Computed values

orthorhombic CdCs2S2 (space group Ibam, orthorhombic), neutral S_i, 50-atom cell; r2SCAN meta-GGA; greatest distance moved by any host atom 0.747 Å
RbK2I3 (space group Immm), (100) surface, 10.0 Å film; PET-OMat-S (machine-learned potential); E_surf 0.15 J/m2
monoclinic Al5P4As (space group Cm, monoclinic), neutral As_P (site 1 of 4), 50-atom cell, from the pure elements; HSE06 hybrid DFT; defect formation energy 0.25 eV
In2Sb4Se4Te5, Ge_Sb (site 3 of 4) in a sheet, 12.5% Ge; HSE06 hybrid DFT (remark: doubtful: the run may have ended in a false, metastable or unconverged electronic or spin state); work function φ 5.63 eV
monoclinic ScYSe2O6F2 (space group Pm, monoclinic); SevenNet-0 (machine-learned potential); atomic volume 16.0 A^3/atom
trigonal silver indium selenide (space group P3m1, trigonal); DFT-LDA; D(E) averaged from about 0.2 eV below to about 0.2 eV above EF 0.200 states/eV per atom
Sr6RhPt (space group P-31c), neutral Pt interstitial, 32-atom cell; r2SCAN+SOC; D(E) averaged from about 0.4 eV below to about 0.4 eV above EF 0.565 states/eV per atom
cubic trinickel silicide (space group Pm-3m, cubic), (311)-oriented surface, 5.2 Å film; PET-OMat-S (machine-learned potential); E_surf 2.26 J/m2
monoclinic GaPd2Pt3 (space group C2/m, monoclinic), (010)-oriented surface, 8.4 Å film; DFT (PBEsol); D(E) averaged from about 0.2 eV below to about 0.2 eV above EF 1.277 states/eV per atom
tetragonal chromium(II) bromide (space group P42/mnm, tetragonal), (001)-oriented surface, 7.5 Å film; vdW-DF2; conduction band minimum below the vacuum level 5.42 eV
tetragonal GaIn6Ca (space group P4/mmm, tetragonal), neutral V_In (site 1 of 2), 32-atom cell, from the pure elements; HSE06 hybrid DFT (remark: doubtful: it includes the strain energy of another functional's geometry); defect formation energy 0.69 eV
monoclinic Sn3Al2Ba3 (space group P21/m, monoclinic), neutral V_Ba (12-fold site), 32-atom cell; r2SCAN+D3(BJ); calculated E_gap (HOMO-LUMO) 0.000 eV